rhombohedral BFO [R3c], (0001) in-plane biaxial strain of +0.5% | GGA-PBE | magnetic moment 0.0 μB per atom; vs measured: BiFeO3 (perovskite): saturation moment per atom 0.01 μB (in a saturating field, 5 K, weak ferromagnetism of canted antiferromagnet, epitaxial film, SQUID magnetometry)